First-principles data

1. brownmillerite Sr2In2O5, +1.6% uniaxial strain along [100]: SG4 theoretical band gap 0.95 eV